Within GGA-PBEsol, the open step along [11-2] on the (111) surface of cobalt disilicide (CoSi2) (fluorite structure, unreconstructed, terrace ending in a whole Si-Co-Si layer, one layer high, from the vicinal (153) surface with terraces 5.6 Å wide, second lowest-energy edge termination in PBEsol at midway chemical potentials, whose least coordinated atom is Si with 5 neighbours, stoichiometric, mean over the Si atoms with 7 neighbours within 2.76 Å) is found to have an outward displacement from the bulk site (normal to the vicinal surface) of -0.05 Å and a mean change in its bond lengths from the bulk of -1.1 %.

A kink in the A step (close-packed, with a square microfacet) on the (111) surface of rhodium (Rh) [Fm-3m] (6-fold coordinated Rh site (neighbors within 3.20 Å) on vicinal (9 7 13) with 8.9 Å wide terraces and a kink–kink distance of 6.7 Å, no reconstruction) was studied in GGA-PBEsol, where its outward displacement from the bulk site (normal to the vicinal surface) equals -0.15 Å, its mean change in its bond lengths from the bulk equals -2.8 % and its centre of its occupied d states (relative to the Fermi level) equals -2.22 eV.

Within GGA-PBEsol, the B step (close-packed, with a triangular microfacet) on the (111) surface of aluminum (Al) [Fm-3m] (unreconstructed monatomic step, vicinal (775) surface, terrace width 15.6 Å, averaged over Al atoms with coordination number 9 (cutoff 3.41 Å)) is found to have an outward displacement from the bulk site (normal to the vicinal surface) of 0.03 Å and a mean change in its bond lengths from the bulk of -0.3 %.

The A step (close-packed, with a square microfacet) on the N-ended (111) surface of titanium nitride (TiN) [Fm-3m] (for the 5-coordinate Ti atom (2.53 Å bond cutoff), (335) vicinal model, 9.5 Å terrace width, non-reconstructed one-layer step, energetically preferred edge termination in PBEsol halfway between the chemical potential limits, 3-coordinate N as its lowest-coordinated atom, nitrogen deficiency of 0.33 atoms per edge repeat referenced to crystal and terraces) was studied in GGA-PBEsol, where its outward displacement from the bulk site (normal to the vicinal surface) equals -0.10 Å, its mean change in its bond lengths from the bulk equals -4.3 % and its centre of its occupied d states (relative to the Fermi level) equals -3.57 eV.

Within GGA-PBEsol, the B step (close-packed, with a triangular microfacet) on the (111) surface of NiSi2 (fluorite structure, unreconstructed, terrace ending in a whole Si-Ni-Si layer, one layer high, from the vicinal (553) surface with terraces 14.3 Å wide, third lowest-energy edge termination in PBEsol at midway chemical potentials, whose least coordinated atom is Si with 4 neighbours, with 1 more Si atom per period than the crystal and its terraces would have, for the Si atom with 9 neighbours within 2.80 Å) is found to have an outward displacement from the bulk site (normal to the vicinal surface) of 0.29 Å and a mean change in its bond lengths from the bulk of 2.3 %.

The step along [001] on the (110) surface of ruthenium aluminide (RuAl) [Pm-3m] (unreconstructed single-layer step, vicinal (320) surface, terrace width 10.5 Å, most stable edge termination in PBEsol at mid-range chemical potentials, lowest-coordinated atom 8-fold Al, excess of 0.5 Al atoms per period relative to bulk plus terraces, for the 13-fold coordinated Ru atom (cutoff 3.09 Å)) was studied in GGA-PBEsol, where its outward displacement from the bulk site (normal to the vicinal surface) equals 0.06 Å, its mean change in its bond lengths from the bulk equals 0.2 % and its centre of its occupied d states (relative to the Fermi level) equals -2.24 eV.

Within GGA-PBEsol, the step along [011] on the Al-ended (100) surface of nickel monoaluminide (NiAl) [Pm-3m] (unreconstructed single-layer step, from vicinal (5 -1 1) with terrace width 10.1 Å, most stable edge termination in PBEsol at midpoint chemical potentials, its lowest-coordinated atom being 7-fold coordinated Al, deficient by 1 Al per period relative to the bulk and terraces, for the 10-fold coordinated Al atom (2.98 Å cutoff)) is found to have an outward displacement from the bulk site (normal to the vicinal surface) of 0.05 Å and a mean change in its bond lengths from the bulk of 0.1 %.

The step along [1-210] (that of faces tilted towards (10-10)) on the (10-11) surface of Ru [P63/mmc] (unreconstructed, terrace ending in a close pair of planes, one layer high, from the vicinal (40-43) surface with terraces 18.2 Å wide, lowest-energy edge termination in PBEsol, whose least coordinated atom is Ru with 8 neighbours, mean over the Ru atoms with 8 neighbours within 3.15 Å) was studied in GGA-PBEsol, where its outward displacement from the bulk site (normal to the vicinal surface) equals -0.11 Å, its mean change in its bond lengths from the bulk equals -1.6 % and its centre of its occupied d states (relative to the Fermi level) equals -2.63 eV.

Within GGA-PBEsol, the step along [01-1] (that of faces tilted towards (111)) on the (211) surface of molybdenum (Mo) [Im-3m] (unreconstructed monatomic step, vicinal (533) surface, terrace width 14.4 Å, averaged over Mo atoms with coordination number 8 (cutoff 3.25 Å)) is found to have an outward displacement from the bulk site (normal to the vicinal surface) of -0.17 Å, a mean change in its bond lengths from the bulk of -3.0 % and a centre of its occupied d states (relative to the Fermi level) of -2.21 eV.

The open step along [11-2] on the (111) surface of scandium trialuminide (Al3Sc) (L12 structure, unreconstructed, one layer high, from the vicinal (243) surface with terraces 8.6 Å wide, lowest-energy edge termination in PBEsol at midway chemical potentials, whose least coordinated atom is Sc with 6 neighbours, with 0.33 more Sc atoms per period than the crystal and its terraces would have, mean over the Al atoms with 9 neighbours within 3.46 Å) was studied in GGA-PBEsol, where its outward displacement from the bulk site (normal to the vicinal surface) equals 0.14 Å and its mean change in its bond lengths from the bulk equals 0.5 %.

Within GGA-PBEsol, the step along [1-11] on the (110) surface of molybdenum disilicide (MoSi2) (C11b structure, unreconstructed, one layer high, from the vicinal (2 1 -1) surface with terraces 5.9 Å wide, second lowest-energy edge termination in PBEsol at midway chemical potentials, whose least coordinated atom is Si with 5 neighbours, with 1 more Si atom per period than the crystal and its terraces would have, for the Mo atom with 8 neighbours within 3.13 Å) is found to have an outward displacement from the bulk site (normal to the vicinal surface) of -0.13 Å, a mean change in its bond lengths from the bulk of -1.4 % and a centre of its occupied d states (relative to the Fermi level) of -2.38 eV.

The (11-20) surface of Si3N4 [P63/m] (β-Si3N4-type structure, 19.0 Å slab, relaxed in the 1×1 cell, a cut that shares one atomic plane's atoms between the two sides, with N outermost on both sides, for the Si atom 0.93 Å below the outermost atom) was studied in r²SCAN, where its outward displacement from the bulk site equals -0.95 Å, its lateral displacement from the bulk site equals 1.05 Å, its Bader charge equals 3.08 e and its shortest Si-N distance equals 1.678 Å.